DFT results

Within HSE06-D3(BJ)//r2SCAN+rVV10, the etch step CHF3(g) → CHF2 (near the surface, with no covalent bond to it) + F (on 1 Ni) (CHF3 breaking its C-F bond) on clean (100) surface of NiO (1.38 nm² supercell) (remark: not checked against measurements; its electronic state is in doubt; no Hubbard U) is found to have an activation energy from the adsorbed state of 3.45 eV, a transition-state energy relative to the separated reactants of 3.17 eV, a backward reaction barrier of 0.08 eV and an overall activation barrier (maximum energy increase from any state to a subsequent one) of 3.45 eV.
Within r2SCAN+rVV10, a C atom (bonded to O and Co; C-O 1.16 Å, C-Co 1.72 Å) of intact adsorbed dicobalt hexacarbonyl tert-butylacetylene on bare a-InGaZnO4 (surface coverage 0.86 nm⁻²) (remark: one small patch, and a learned potential made the glass) is found to have a z coordinate relative to the highest non-hydrogen atom of the slab without adsorbate of 0.9 Å.
Within DFT (r2SCAN), a pair made of C on the O site and F on the O site (C_O–F_O) in ferroelectric orthorhombic hafnium oxide (ground-state structure at each charge state q) (remark: not checked against measurements) is found to have a lowest principal elastic dipole moment at charge -1 and EF = Ev (positive sign: defect expands the lattice) of 3.5 eV, an intermediate principal value of the elastic dipole tensor (positive = expansive) for charge state -1, Fermi level at the VBM of 12.8 eV and a maximum eigenvalue of the elastic dipole tensor Pij for q = -1 and EF = E_VBM (positive = expansive) of 14.4 eV.
Within r2SCAN+rVV10//rev-vdW-DF2, adsorbed Rh(cyclo-CH2CH2CHCHCH2CHCHCH) on the (111) facet of rhodium (remark: the same calculation in rev-vdW-DF2 missed its lab check; the slab's lower magnetic state isn't used) is found to have a formation energy with Rh(s), CH4(g) and H2(g) as reference states of 8.21 eV.